{"formula": "gas-phase protolysis Ru(MeCp)2 + N2H4 → Ru(NH2NH)(MeCp) + MeCpH", "case": "MeCpH: 1-methylcyclopentadiene", "xc": "ωB97M-V//ωB97X-D3(BJ)", "remark": "this method missed its lab check on activation energies; the saddle lies below the separated products; part of the path wasn't followed, so the barrier may be higher", "enthalpy barrier at 298 K with respect to the free reactants on the singlet potential energy surface [kJ/mol]": 198.8}
{"formula": "thermal ALD of RuSi on Ru/Si-terminated CsCl-type RuSi(110) from RuCp2, then SiH2I2", "case": "doses: 10 Pa for 2 s then 100 Pa for 10 s, with 5 s purges", "xc": "a mean-field microkinetic model on rev-vdW-DF2 (worse than guessing on published processes)", "remark": "this model missed its lab check; growth from the precursor alone may be false; the model has no sink for the precursor's carbon, so any that stays limits growth; some by-products' volatility is assumed; no growth of RuSi, with solid C favoured; that may be false, as this functional puts deposition too far uphill", "net growth per cycle of ruthenium at a deposition temperature of 200 °C [atoms/nm²]": 0.00, "net growth per cycle of silicon at a deposition temperature of 200 °C [atoms/nm²]": 0.00}